First-principles data

Formula; Symmetry; Functional; Result
SiTeO5; #15; r²SCAN+rVV10; "density 4.55 g/cm³; energy above competing phases 36 meV/atom; cohesive energy 4.93 eV/atom"
Cr2CoGa2; I4/mmm; BEEF-vdW; "density 7.89 g/cm³; energy above competing phases 36 meV/atom; states at Fermi level 0.63 per eV per atom"
GeW2O6; #136; r2SCAN; "density 9.40 g/cm³; energy above competing phases 100 meV/atom; cohesive energy 6.07 eV/atom; states at Fermi level 0.08 per eV per atom"
HfGaScO5; #9; r2SCAN; "density 6.86 g/cm³; energy above competing phases 86 meV/atom; cohesive energy 6.63 eV/atom"
MoMgBaO5; #12; r2SCAN; "density 4.43 g/cm³; energy above competing phases 86 meV/atom; cohesive energy 5.68 eV/atom"
SnAg2Lu6Sr6Rb6Te7O42; #148; r2SCAN; "density 6.93 g/cm³; energy above competing phases 9 meV/atom; cohesive energy 4.92 eV/atom"
SnFeLaO5; #19; r²SCAN+U+rVV10; "density 6.26 g/cm³; energy above competing phases 77 meV/atom"
Bi2Cu4O; #11; r²SCAN+rVV10; "density 9.70 g/cm³; energy above competing phases 78 meV/atom; cohesive energy 3.74 eV/atom; states at Fermi level 0.27 per eV per atom"